Within HSE12s, Cr2V3W7 in Immm (under biaxial strain of +1.2% in the (100) plane) is found to have a theoretical band gap of 0.00 eV. NbRu2Al in Fm-3m (-1.6% uniaxial strain along [001]) was studied in r²SCAN, where its lowest optical phonon at the zone centre (negative if imaginary) equals 207.4 cm⁻¹. Within HSE, CaO4Se in I41/amd is found to have a theoretical band gap of 5.83 eV. Within B1WC, MoN2 in P-6m2 (under biaxial strain of -1% in the (0001) plane) is found to have a volume of 9.1 Å³ per atom. Within SCAN+rVV10, Al3NP2 in P3m1 (at 5 GPa) is found to have a volume of 16.0 Å³ per atom. GaLiNiSr in R3m was studied in GGA-PBEsol, where its lowest optical phonon at the zone centre (negative if imaginary) equals 79.75 cm⁻¹. Within GGA-PBEsol, NaLi2N9 in C2/m is found to have a density of 1.901 g/cm³, a mean distance to the nearest neighbour of 1.456 Å, a lattice constant a of 5.790 Å, a lattice constant b of 10.23 Å, a lattice constant c of 5.025 Å and a β of the conventional cell of 107.0 °. AsGa3InSb3 in Pmm2 (ε_[100] = +0.75%, uniaxial) was studied in r²SCAN (remark: without LO-TO splitting), where its top optical phonon equals 235 cm⁻¹. As4B2Ga3Sb in Cm was studied in PET-MAD-S 1.6 (machine-learned potential), where its bulk modulus equals 80 GPa. Within PET-MAD-S 1.6 (machine-learned potential), Rh6Al2B in Fm-3m is found to have a longitudinal speed of sound in a polycrystal of 6.136 km/s, a transverse speed of sound in a polycrystal of 3.215 km/s and an elastic Debye temperature of 453.9 K. Within MACE-MPA-0 (machine-learned potential), CaLa2O6Sn in R3 is found to have a volume of 15.2 Å³ per atom. CrHfAs2 in P-3m1 (-2% biaxial strain in the (0001) plane) was studied in HSE, where its theoretical band gap equals 0.00 eV. CSi5Y8 in I-4 (under biaxial strain of -1.2% in the (001) plane) was studied in PET-OMat-S (machine-learned potential), where its lowest optical phonon at the zone centre (negative if imaginary) equals -42.38 cm⁻¹. Within DFT-LDA, ordered PbS0.2Te0.8 in R-3m (remark: doubtful) is found to have a mean electron mass of 0.12 electron masses. Within r²SCAN, HfVCN in P-6m2 (remark: doubtful: two programs disagree under PBEsol) is found to have a density of 10.26 g/cm³. Within mBEEF, GePt2SiTi2 in P-4m2 is found to have an energy of mixing from TiPtGe and TiPtSi in the F-43m structure of -0.341 meV/atom.